{"compound": "orthorhombic CoOs2Re", "space_group": "Cmcm", "method": "DFT-r2SCAN", "compression modulus [GPa]": 390}
{"compound": "Ta2AlB6", "space_group": "P6/mmm", "method": "DFT-r2SCAN", "heat of formation [eV/atom]": -0.5}
{"compound": "orthorhombic Ba2Bi2O7", "space_group": "Imma", "method": "r²SCAN+rVV10", "density ρ [g/cm3]": 7.48, "energy above the convex hull of competing phases [meV/atom]": -11, "cohesive energy [eV/atom]": 4.58}
{"compound": "MgNiIr5CdB2", "space_group": "P2/m", "method": "DFT-r2SCAN", "heat of formation [eV/atom]": -0.3}